Computed values

compound & symmetry & case & theory & remark & isotropic ⁷⁵As hyperfine coupling a [MHz] & axial ⁷⁵As hyperfine coupling b (A∥ = a + 2b) [MHz] \\
\hline
zinc-blende GaAs & F-43m & F on As's site, charge +1, spin 1/2, about Cs symmetry, nucleus: As with 4 Ga at 2.45 Å, 6.19 Å from the atom with the most spin, mean of 2 alike & DD-PBE0 on HSE06 geometries & this charge is never the stable one; the isotropic part lacks core polarization & 40.8 & 5.85 \\